crystal & symmetry & method & calculated band gap [eV] \\
\hline
aluminum tin antimonide AlSnSb & No. 164 & HSE & 0.86 \\